First-principles data

conversion of adsorbed CH₃C(O)O and adsorbed oxygen into adsorbed CH₂C(O)O and adsorbed OH on Ru(101̄5) by RPBE//rev-vdW-DF2 (remark: not checked against measurements) => reaction energy for separately adsorbed reactants and products 0.95 eV
reaction Mo(Cp)* → Mo(cyclo[CCHCHCHCH])* + H* on Mo(110) by RPBE//rev-vdW-DF2 (remark: this method puts whole depositions too far uphill) => reaction energy for separately adsorbed reactants and products -0.27 eV
(2×1)-reconstructed Si(100) carrying one Br on every dimer atom, etch step (*Si)2SiBr2 → the surface without it + SiBr2(g) (SiBr2 leaving; once the site has reacted with 1 Br2), 1.18 nm² cell by HSE06-D3(BJ)//r2SCAN+rVV10 (remark: r2SCAN+rVV10 missed its lab check on desorption; includes the strain of a crowded layer; one ligand starts as a bridge to another atom) => reaction energy including product desorption 1.16 eV
reaction RhO(MeCp)* → RhO* + (MeCp)* on Rh(111) by optB88-vdW//rev-vdW-DF2 (remark: this method puts whole depositions too far uphill) => reaction energy for separately adsorbed reactants and products 0.25 eV
the reaction IrCp(CO)* → Ir(Cp)* + CO* on Ir(111) by optB88-vdW//rev-vdW-DF2 (remark: this method puts whole depositions too far uphill) => reaction energy for separately adsorbed reactants and products -0.39 eV
methylated amorphous SiO₂ with 2.8 Si-CH₃/nm² and 1.4 OH/nm² (model of SiOCH), reaction Ru(PhEt)(Et-chd) → Ru(PhEt)* + Et-chd (Ru(PhEt)(Et-chd) = (1-ethyl-1,4-cyclohexadiene)(ethylbenzene)ruthenium) at a full inhibitor layer of bis(dimethylamino)dimethylsilane (bound by SiMe2(NMe2)2 + H* → SiC4H12N* + C2H7N; 0.7 per nm²), 1.45 nm² cell by optB88-vdW//r2SCAN+rVV10 (remark: not checked against measurements; a spectator ligand has slipped on or left its metal; one patch of a glass that a learned potential made; the slab may have a lower form) => ΔE_rxn (separated reactants → separated products) 3.09 eV
the reaction CH2CHC* → CHCHC* + H* on Al-terminated Al3Ta(110) by rev-vdW-DF2 (remark: not checked against measurements) => reaction energy for separately adsorbed reactants and products 0.30 eV
the reaction CH2C(N)CH2O* → CH2C(N)CHO* + H* on Cu(111) by r2SCAN+rVV10//rev-vdW-DF2 (remark: not checked against measurements) => reaction energy for separately adsorbed reactants and products 0.16 eV
elementary step cyclo[CH₂CH₂CH₂CH₂CHCH]* → cyclo[CH₂CH₂CH₂CHCHCH]* + H* on the Co(0001) surface by r2SCAN+rVV10//rev-vdW-DF2 (remark: not checked against measurements) => reaction energy for separately adsorbed reactants and products -0.16 eV